Simulation summary

Zr2CoNiBi2 [P-4m2, tetragonal]
functional: r2SCAN+rVV10
remark: doubtful
alloy formation enthalpy from the F-43m parent compounds ZrNiBi and ZrCoBi: -0.880 meV atom⁻¹